Computed values

bare W(110), reaction MoCl5 → MoCl4* + Cl* at a full inhibitor layer of dichlorodimethylsilane (bound by SiMe2Cl2 → SiC2H6* + 2 Cl*; 2.0 per nm²), 1.48 nm² cell | optB88-vdW//r2SCAN+rVV10 (remark: not checked against measurements; an unconfirmed saddle; the inhibitors move aside, over an unknown barrier) | energy of the transition state with respect to the separated reactants -3.07 eV | E_TS(inhibited) − E_TS(uninhibited), each at its best site 2.93 eV
the reaction cyclo[C(CH)CHCHCHCH]* → cyclo[C(C)CHCHCHCH]* + H* on Ir(211) | optB88-vdW//rev-vdW-DF2 (remark: not checked against measurements) | reaction energy with each species adsorbed separately -0.39 eV